formula & symmetry & system & method & remark & result \\
\hline
Al-terminated θ-CuAl2(110) / about 5 Å of melt-quenched TiN / Al-terminated θ-CuAl2(110) junction & - & mean of 3 small samples, listed from the bottom up, close-packed rows parallel & r2SCAN meta-GGA & this method missed its lab check; a learned potential made the glass; the film has reacted with the leads & rigid work of separation at the weakest rigid cut 2.44 J m⁻²; W_sep (relaxed) at the weakest rigid cut 2.30 J m⁻² \\
Al-terminated θ-CuAl2(110) / about 5 Å of melt-quenched TaN / Al-terminated θ-CuAl2(110) junction & - & mean of 3 small samples, listed from the bottom up, close-packed rows parallel & r2SCAN meta-GGA & this method missed its lab check; a learned potential made the glass; the film has reacted with the leads & rigid work of separation at the weakest rigid cut 2.45 J m⁻²; W_sep (relaxed) at the weakest rigid cut 2.30 J m⁻² \\
C11b MoSi2(110) / about 10 Å of melt-quenched TaN / C11b MoSi2(110) junction & - & mean of 3 small samples, listed from the bottom up, close-packed rows parallel & r2SCAN meta-GGA & this method missed its lab check; a learned potential made the glass & rigid work of separation at the weakest rigid cut 3.87 J m⁻²; W_sep (relaxed) at the weakest rigid cut 2.88 J m⁻² \\
fcc Rh(111) / ~20 Å melt-quenched TaN / fcc Rh(111) junction & - & mean of 3 small samples, listed from the bottom up, close-packed rows parallel, the two leads twinned & r2SCAN meta-GGA & this method missed its lab check; a learned potential made the glass; it has moments that may be an artifact & rigid work of separation at the weakest rigid cut 3.60 J m⁻²; W_sep (relaxed) at the weakest rigid cut 3.32 J m⁻² \\
hcp Ru(0001) / about 7 Å of melt-quenched TiO / hcp Ru(0001) junction & - & most stable of 3 small samples, stacking sequence given bottom to top, close-packed rows aligned & DFT (PBEsol) & the same calculation in r2SCAN missed its lab check; a learned potential made the glass & rigid work of separation at the weakest rigid cut 4.34 J m⁻²; W_sep (relaxed) at the weakest rigid cut 2.33 J m⁻²; W_sep (rigid), lower Ru to TiO 5.79 J m⁻²; W_sep (rigid), TiO to upper Ru 5.89 J m⁻² \\
body-centred cubic Mo(110) / melt-quenched MoO2 / body-centred cubic Mo(110) structure with a MoO2 thickness near 4 Å & - & most stable of 3 small samples, stacking sequence given bottom to top, close-packed rows aligned & RPBE & the same calculation in r2SCAN missed its lab check; a learned potential made the glass; the film has reacted with the leads & rigid work of separation at the weakest rigid cut 1.55 J m⁻²; W_sep (rigid), lower Mo to MoO2 3.95 J m⁻²; W_sep (rigid), MoO2 to upper Mo 7.00 J m⁻² \\
the hcp Ru(0001) / about 10 Å of melt-quenched TaN / fcc Cu(111) junction & - & the lowest in energy of 3 small samples, listed from the bottom up, matched at 12:13 surface cells, strained by up to 1.4%, each crystal's close-packed rows turned from the last one's by 16° & DFT (PBEsol) & the same calculation in r2SCAN missed its lab check; a learned potential made the glass & rigid work of separation at the weakest rigid cut 2.92 J m⁻²; W_sep (relaxed) at the weakest rigid cut 2.44 J m⁻²; W_sep (rigid), lower Ru to TaN 5.85 J m⁻²; W_sep (rigid), TaN to upper Cu 2.92 J m⁻² \\
LiNbO3 (lithium niobate) & R3c, rhombohedral & cleavage fracture on (11-20) planes, LiNbO3-type structure, a corrugated cut whose sides interlock by 0.73 Å, with O outermost on both sides & r2SCAN meta-GGA & not checked against measurements; this cut was chosen for its relaxed work, and a flat one may break fewer bonds & unrelaxed cleavage energy (total for both faces) 4.06 J m⁻²; critical cleavage stress σc for rigid separation 26.8 GPa; displacement jump at peak traction 0.6 Å; unrelaxed work of separation per bond broken 0.87 eV \\